formula, case, method, remark, result
"SiO2 (amorphous, dried, strained and exposed Si, free OH: 1.4/nm²)", "surface Si atom (bonded to 4 O, and to N of the adsorbate; 1.5 Å below the adsorbate-free surface's top heavy atom) beside intact adsorbed BuNH2, coverage 0.69 per nm²", r2SCAN ΔSCF on r2SCAN+rVV10 geometries, "its lab check passed, but had no case like this; one small patch, and a learned potential made the glass; the surface is metastable, as it has a lower form", "E_B(Si 2p3/2) (adsorbate-free surface E_vac = 0, calibrated to one experimental line) 109.22 eV; Si 2p3/2 BE shift from the substrate signal 0.41 eV; initial-state contribution to the substrate-referenced silicon 2p3/2 binding-energy shift 0.67 eV; relaxation contribution to the Si 2p3/2 chemical shift with respect to the substrate peak -0.26 eV"
unpassivated silicon (100) in the p(2×2) tilted-dimer structure, "surface Si atom (bonded to 3 Si, and to S of the adsorbate; 0.5 Å below the adsorbate-free surface's top heavy atom) beside intact adsorbed BuSH, coverage 0.85 per nm²", HSE06 ΔSCF on r2SCAN+rVV10 geometries, "its lab check passed, but had no case like this", "E_B(Si 2p3/2) (adsorbate-free surface E_vac = 0, calibrated to one experimental line) 104.97 eV; Si 2p3/2 BE shift from the substrate signal 0.68 eV"
"NiSi(010) (clean surface, Pnma indexing, b = shortest axis)", "surface Si atom (bonded to H, 4 Ni and Si; 0.1 Å above the adsorbate-free surface's top heavy atom; one of 2 alike) beside reacted AlH3(NMe3) (split into C3H11AlN (on Ni and Si) and H (on Si)), coverage 0.89 per nm²", r2SCAN ΔSCF on r2SCAN+rVV10 geometries, "its lab check passed, but had no case like this; the thin slab distorts; the surface is metastable, as it has a lower form; other products may be lower", "Si 2p3/2 binding energy (referenced to the Fermi level, calibrated to one measured line) 99.42 eV; Si 2p3/2 BE shift from the substrate signal -0.14 eV; initial-state contribution to the substrate-referenced silicon 2p3/2 binding-energy shift -0.27 eV; relaxation contribution to the Si 2p3/2 chemical shift with respect to the substrate peak 0.13 eV"